DFT (r2SCAN) predicts that AlPd2Ca (Pmmn, #59) has an intraband plasma frequency of 4.80 eV, a square root of the mean-square Fermi velocity of 7.69 ×10⁵ m/s, a ρλ of 17.4 ×10⁻¹⁶ Ω m², a lowest plasma frequency ωp of 2.66 eV, a maximum plasma frequency of 5.71 eV and a ρλ along the most favorable axis of 13.1 ×10⁻¹⁶ Ω m².

r2SCAN+rVV10 gives C16H18BrNO4 (P21, #4) an electron DOS mass mde of 11 m_0, an effective DOS Nc (T = 300 K) of 8.8e+20 per cm³, an E_CB2 − E_CB1 of 0.10 eV, a hole effective mass mh* of 11 m_0, a hole DOS mass mdh of 6.3 m_0 and a Nv at 300 K of 4e+20 per cm³.

DFT (r2SCAN) predicts that UTcC2 (Pnma) has a density of states at the Fermi energy including spin-orbit interaction of 0.55 per eV per atom.

DFT (r2SCAN) predicts that silicon(IV) oxide (SiO2) (Cmce, #64) has an energy separation ΔE to the next valence band of 0.00 eV.